Simulation summary

[r²SCAN] C in place of Si at the interface of C49-TiSi2(131) on Si(111), 1.3×10¹⁴ per cm² (remark: another sort of site lies lower; an idealized interface; this method failed its lab check): energy cost of moving the impurity from the main interface site to a substitutional Si site in the bulk of C49-TiSi2 = 1.01 eV, interstitial impurity energy in bulk C49-TiSi2 relative to the main interface site = 1.13 eV